Simulation summary

With ωB97M-V/SMD//B3LYP-D4 with no outer waters, we obtain for [Hg(C<sub>2</sub>H<sub>3</sub>O<sub>2</sub>)(OH)(H<sub>2</sub>O)<sub>2</sub>] dissolved in water (distorted seesaw, singlet, ligand bound by 1 carboxyl O; ligand, in any protonation state: acetate) an intrinsic atomic orbital charge on Hg of 1.35 e, an intrinsic atomic orbital charge on the acetate ligand of -0.72 e, an intrinsic atomic orbital charge on the hydroxide ligand of -0.66 e, a mean intrinsic atomic orbital charge per water ligand of 0.02 e and an intrinsic atomic orbital charge on the most positive H of 0.419 e.